Calculated properties

Crystal & Symmetry & Functional & ΔHf [eV atom⁻¹] \\
\hline
AlLuNi4 & F-43m, cubic & HSE & -0.4 \\
Co3Fe8Ni & C2/m, monoclinic & GGA-PBEsol & 0.0 \\
Al4Rh3Ru & P4/mmm, tetragonal & GGA-PBEsol & -1.0 \\
AgCaSe4SrY & P2/m, monoclinic & LDA & -1.6 \\